Simulation summary

ωB97M-V/SMD//B3LYP-D4 predicts that the third transition state in the aqueous cleavage of the Si-Si bond of SiH(SiH3)2-SiH3 (a cluster model of silicon) by NH2O⁻ (3 further explicit waters, etchant at 1 mol/L, associative path; at this point: Si-O forms and H transfer) has an intrinsic atomic orbital charge on the central Si of 0.65 e, an intrinsic atomic orbital charge on the leaving Si of -0.03 e and a Si-O Wiberg bond order (forming bond) of 0.22. ωB97M-V/SMD//B3LYP-D4 gives the third intermediate in the aqueous cleavage of the Si-Si bond of SiHF2-SiH3 (a cluster model of silicon) by HF2⁻ (3 further explicit waters, etchant at 1 mol/L, associative path; at this point: with the bond broken and a new group on the center) an intrinsic atomic orbital charge on the central Si of 1.81 e and an intrinsic atomic orbital charge on the leaving Si of -0.27 e. ωB97M-V/SMD//B3LYP-D4 predicts that the second intermediate in the aqueous cleavage of the Si-Si bond of SiH2(SiH3)-SiH3 (a cluster model of silicon) by OH⁻ with N(CH3)4⁺ (3 further explicit waters, etchant at 1 mol/L, its parts already together, associative path; at this point: with the bond broken and a new group on the center) has an intrinsic atomic orbital charge on the central Si of 0.82 e, an intrinsic atomic orbital charge on the leaving Si of -0.22 e and a Si-O Wiberg bond order (new bond) of 0.75. ωB97M-V/SMD//B3LYP-D4 gives the third transition state in the aqueous cleavage of the Si-Si bond of Si(OSiH3)(SiH3)(OH)-SiH3 (a cluster model of silicon with oxygen) by water (3 further explicit waters, in pure water, associative path; at this point: H transfer) an intrinsic atomic orbital charge on the central Si of 1.52 e and an intrinsic atomic orbital charge on the leaving Si of -0.07 e. ωB97M-V/SMD//B3LYP-D4 predicts that the fourth transition state in the aqueous cleavage of the Si-Sn bond of SiH2(OH)-SnH3 (a cluster model of SiGeSn) by HF2⁻ (3 further explicit waters, etchant at 1 mol/L, direct path with no adduct; at this point: 2 H transfers) has an intrinsic atomic orbital charge on the central Si of 1.46 e and an intrinsic atomic orbital charge on the leaving Sn of 0.13 e. ωB97M-V/SMD//B3LYP-D4 gives the TS3 structure on the aqueous-phase pathway for Si–Ge scission of SiH(GeH3)2-GeH3 (a molecular model of SiGe) by the HF2⁻ anion (3 further explicit waters, etchant at 1 mol/L, associative path; at this point: Si-F forms and H transfer) an intrinsic atomic orbital charge on the central Si of 0.81 e, an intrinsic atomic orbital charge on the leaving Ge of -0.38 e and a Si-F Wiberg bond order (forming bond) of 0.14. ωB97M-V/SMD//B3LYP-D4 gives the second intermediate in the aqueous cleavage of the Si-Si bond of Si(OH)2F-SiH3 (a cluster model of silicon) by F⁻ (3 further explicit waters, etchant at 1 mol/L, associative path; at this point: with the bond broken and a new group on the center) an intrinsic atomic orbital charge on the central Si of 2.04 e and an intrinsic atomic orbital charge on the leaving Si of -0.24 e. ωB97M-V/SMD//B3LYP-D4 predicts that the third transition state in the aqueous cleavage of the Si-Ge bond of SiH2(GeH3)-GeH3 (a cluster model of SiGe) by HO2⁻ (keeping its O-O bond) (3 further explicit waters, etchant at 1 mol/L, associative path; at this point: H transfer) has an intrinsic atomic orbital charge on the central Si of 0.88 e and an intrinsic atomic orbital charge on the leaving Ge of -0.09 e. ωB97M-V/SMD//B3LYP-D4 gives the third transition state in the aqueous cleavage of the Si-Si bond of Si(OH)3-SiH2OH (a cluster model of silicon) by HF2⁻ (3 further explicit waters, etchant at 1 mol/L, associative path; at this point: 2 H transfers) an intrinsic atomic orbital charge on the central Si of 1.96 e and an intrinsic atomic orbital charge on the leaving Si of 0.41 e. ωB97M-V/SMD//B3LYP-D4 gives the third transition state in the aqueous cleavage of the Si-Si bond of SiH2(OH)-SiH2BH3⁻ (a cluster model of boron-doped silicon) by OH⁻ (3 further explicit waters, etchant at 1 mol/L, associative path; at this point: H transfer) (remark: continuum solvation is poor at so high a charge) an intrinsic atomic orbital charge on the central Si of 1.35 e and an intrinsic atomic orbital charge on the leaving Si of -0.11 e. ωB97M-V/SMD//B3LYP-D4 predicts that the third transition state in the aqueous cleavage of the Si-Si bond of Si(OSiH3)3-SiH3 (a cluster model of silicon under its native oxide) by OH⁻ (3 further explicit waters, etchant at 1 mol/L, associative path; at this point: H transfer) has an intrinsic atomic orbital charge on the central Si of 1.92 e and an intrinsic atomic orbital charge on the leaving Si of -0.12 e. ωB97M-V/SMD//B3LYP-D4 gives Int2 (Si(GeH3)(OH)2-GeH3 + HF, Si–Ge cleavage, SiGe cluster model, aq.) (3 further explicit waters, etchant at 1 mol/L, associative path; at this point: with the bond broken and a new group on the center) an intrinsic atomic orbital charge on the central Si of 1.61 e, an intrinsic atomic orbital charge on the leaving Ge of -0.29 e and a Si-F Wiberg bond order (new bond) of 0.61.